Calculated properties

| crystal | space group | case | method | result |
|---|---|---|---|---|
| Ge2Si | I4/mmm | - | rev-vdW-DF2 | length of lattice vector a 3.257 Å; unit-cell parameter c 10.54 Å; mass per unit volume 5.151 g/cm3; average distance from each atom to its closest neighbor 2.724 Å |
| Co2NiSi6 | I4/mmm | - | PBE | length of lattice vector a 3.799 Å; unit-cell parameter c 16.14 Å; mass per unit volume 4.921 g/cm3; average distance from each atom to its closest neighbor 2.314 Å; shortest Si–neighbor distance in the first coordination shell 2.301 Å; longest Si–X distance (X = first-shell neighbor) 2.346 Å |
| AgAl4Co2Ni | Pmmm | uniaxial strain ε = -1% along [100] | PBEsol | length of lattice vector a 2.848 Å; unit cell dimension b 5.781 Å; unit-cell parameter c 6.072 Å; mass per unit volume 6.516 g/cm3; average distance from each atom to its closest neighbor 2.477 Å; shortest Al–neighbor distance in the first coordination shell 2.417 Å |
| AsMn2P2 | P63/mmc | - | rev-vdW-DF2 | length of lattice vector a 2.976 Å; unit-cell parameter c 16.84 Å; mass per unit volume 6.347 g/cm3; average distance from each atom to its closest neighbor 2.299 Å; shortest As–neighbor distance in the first coordination shell 2.457 Å; longest As–X distance (X = first-shell neighbor) 2.457 Å |
| AlGa3O8Zn2 | R-3m | - | PBEsol | length of lattice vector a 5.874 Å; unit-cell parameter c 14.27 Å; mass per unit volume 5.781 g/cm3; average distance from each atom to its closest neighbor 1.951 Å |
| PdPtS2Se2 | - | free-standing 2D crystal, uniaxial strain of +1.5% parallel to the shortest primitive vector | PBEsol | length of lattice vector a 5.596 Å; unit cell dimension b 5.615 Å; average distance from each atom to its closest neighbor 2.284 Å; height difference Δz between the highest and lowest atoms 1.615 Å; shortest Se–neighbor distance in the first coordination shell 2.390 Å; longest Se–X distance (X = first-shell neighbor) 2.420 Å |
| CFeRh | Pnma | - | PBE | length of lattice vector a 5.300 Å; unit cell dimension b 3.835 Å; unit-cell parameter c 5.971 Å |
| NiCuZn2 | Pmmm | - | PBE | length of lattice vector a 2.698 Å; unit cell dimension b 3.424 Å; unit-cell parameter c 5.434 Å; mass per unit volume 8.370 g/cm3; average distance from each atom to its closest neighbor 2.557 Å; shortest Cu–neighbor distance in the first coordination shell 2.591 Å |